Computed values

ordered AlP0.5Sb0.5 (P4/mmm), P = 3 GPa | GGA-PBEsol | density of states N(E) averaged over approximately EF ± 0.2 eV: 0.489 states/eV per atom